First-principles data

Calculations on HBO2 (P212121) (wavelength: 1064) with at 1064 nm, r2SCAN carried to HSE06's gap by Miller's rule yield a maximum phase-matched d_eff at 1064 nm of 1.06 pm/V, a phase-matched figure of merit d_eff²/n³ at 1064 nm of 0.273 pm²/V², a d_powder(1064 nm) of 0.91 pm/V and a maximum SHG coefficient d for parallel pump and harmonic polarizations at 1064 nm of 1.24 pm/V. With at 1064 nm, r2SCAN carried to HSE06's gap by Miller's rule, we obtain for cristobalite-like BPO4 (wavelength: 1064) a maximum phase-matched d_eff at 1064 nm of 0.00 pm/V, a phase-matched figure of merit d_eff²/n³ at 1064 nm of 0.00 pm²/V², a d_powder(1064 nm) of 0.60 pm/V and a maximum SHG coefficient d for parallel pump and harmonic polarizations at 1064 nm of 0.82 pm/V.